Calculated properties

We ran r²SCAN ΔSCF on the (Cl_C + As_Si) complex in 4H-silicon carbide (4H polytype, charge 0, on the Si site with 4 C at 1.89 to 1.90 Å and the C site with 4 Si at 1.88 to 1.90 Å, atom: Cl with 3 Si at 2.18 to 2.60 Å and 1 As at 2.76 Å, part of the defect) (remark: such values missed their lab check, which had only other elements) and found that its Cl 2p binding energy minus that of chlorine substituting for carbon in charge state +3 is -2.20 eV, its initial-state contribution to the Cl 2p core-level shift relative to substitutional Cl on the C site in charge state +3 is -2.33 eV and its core-hole screening contribution to the Cl 2p binding-energy shift with respect to substitutional Cl_C with charge +3 is 0.13 eV.